Computed values

* CdZn4Te5 (R3m), (11-20) surface, 6.5 Å film: PET-OMAD-S (machine-learned potential) surface energy 0.3 J/m2
* monoclinic PtAu₅(100) (C2/m, No. 12), 21.2 Å film: EAM (force field) surface energy 0.3 J/m2
* monoclinic Ge₃STe₂(010) (Cm, No. 8), 8.1 Å film: SevenNet-l3i5 (machine-learned potential) surface energy 0.2 J/m2
* NbPdSi (Pnma), (001) surface, 15.0 Å film: PET-OMAD-S (machine-learned potential) surface energy 2.3 J/m2
* orthorhombic TaWSi₄(010) (Cmmm, No. 65), 8.0 Å film: SevenNet-0 (machine-learned potential) surface energy 1.2 J/m2
* Ru3Ga (P63/mmc), (0001) surface, 6.5 Å film: DFT-PBEsol surface energy 1.9 J/m2
* Ag(110), 5.7 Å film: DFT (LDA) surface energy 1.4 J/m2 [measured: Ag (Fm-3m): mean surface energy = 1.14 J/m² (crystal-vapor)]
* PtCuSn2 (P-3m1), (10-10) surface, 14.2 Å film: DFT-PBE (remark: doubtful: it includes the strain energy of another functional's geometry) surface energy 0.8 J/m2
* alpha-PbO2-type SnO₂(001) (Pbcn, No. 60), 10.5 Å film: PW91 (remark: doubtful: it includes the strain energy of another functional's geometry) surface energy 1.4 J/m2
* Li2Ga2Se3S (Cm), (010) surface, 9.8 Å film: DFT-PBEsol surface energy 0.2 J/m2
* thortveitite-type Mg₂As₂O₇(110), 15.3 Å film: SevenNet-0 (machine-learned potential) (remark: doubtful: the cells may differ in a second way, such as a distortion that only some of them made, so their differences needn't come from the stated change) surface energy 0.5 J/m2
* B1 InN(001), 9.3 Å film: DFT-PBE (remark: doubtful: it includes the strain energy of another functional's geometry) surface energy 0.7 J/m2
* trigonal InGa₂As₃(11-20) (P3m1, No. 156), 4.2 Å film: DFT-PBE surface energy 0.4 J/m2
* monoclinic Li₂ScBiS₄(010) (C2/m, No. 12), 7.6 Å film: SCAN (remark: doubtful: it includes the strain energy of another functional's geometry) surface energy 0.6 J/m2
* hcp Cu(0001), 22.7 Å film: WC (remark: doubtful: it includes the strain energy of another functional's geometry) surface energy 1.6 J/m2 [measured: Cu (Fm-3m): mean surface energy = 1.7 J/m² (approximate, solid-vapour)]
* simple cubic Ge (Pm-3m), (111) surface, 7.7 Å film: SevenNet-0 (machine-learned potential) surface energy 0.4 J/m2 [measured: Ge (Fd-3m): surface energy = 1.06 J/m² ((111) face, specific surface energy of cleavage plane, near liquid nitrogen temperature)]